Simulation summary

With GGA-PBEsol, we obtain for MoWO6 (space group P4mm) (-0.8% uniaxial strain along [110]) (remark: doubtful) a me* of 0.30 m₀. With GGA-PBEsol, we obtain for ZnB4O7 (space group Cmcm) a formation enthalpy of -2.36 eV atom⁻¹.